KBi(IO3)3(OH) (P-1) by HSE06 => calculated band gap 4.43 eV
La2NiScSe5 (Cmc21) by HSE06 => calculated band gap 0.17 eV
BaLa2GeN4 (Cmcm) by HSE06 => calculated band gap 1.44 eV
OsPb2Na2O6 (C2/m, no. 12) by HSE06 => calculated band gap 0.00 eV
TiCaBaF7 (P21/c, no. 14) by r2SCAN+U => calculated band gap 2.17 eV
AuRbO2 (Cmcm, no. 63) by HSE06 => calculated band gap 3.29 eV
CdNdFrSe3 (Cmcm, no. 63) by HSE06 (remark: 4f levels left out) => calculated band gap 2.87 eV
ZnPtPdHf (I-4m2, no. 119) by r2SCAN => calculated band gap 0.00 eV
C20H22N4O6S2 (P-1, no. 2) by r2SCAN+rVV10 => calculated band gap 1.77 eV
BaC2S2O6F6 (C2/c, no. 15) by HSE06 => calculated band gap 8.53 eV
NpB12H12 (P1, no. 1) by r2SCAN => calculated band gap 0.57 eV
AuTlCl2F2 (C2/c, no. 15) by HSE06 => calculated band gap 2.49 eV
GaBaF5 (C2/c, no. 15) by HSE06 => calculated band gap 8.24 eV
Tl5AsBr8 (F-43m, no. 216) by r2SCAN+rVV10 => calculated band gap 2.17 eV
CoNaRbBr4 (P21/m, no. 11) by HSE06 => calculated band gap 4.24 eV
ZnTe2O5 (Pbcn, no. 60) by HSE06 => calculated band gap 3.34 eV
K2TeO2F4 (I4/m, no. 87) by HSE06 => calculated band gap 5.43 eV
MgGa2Bi (P4/mmm) by r2SCAN => calculated band gap 0.00 eV
GdLiFr2Cl6 (Fm-3m, no. 225) by HSE06 => calculated band gap 6.15 eV
Cs2LaGdS4 (P-3m1) by HSE06 => calculated band gap 3.19 eV
PbCa3S4 (Pmmm, no. 47) by HSE06 => calculated band gap 2.67 eV
Ra2YWO6 (R-3m) by HSE06 => calculated band gap 0.90 eV
Sr5Sn3F (I4/mcm) by HSE06 => calculated band gap 0.00 eV
MoCr2F8 (C2/m, no. 12) by HSE06 => calculated band gap 0.00 eV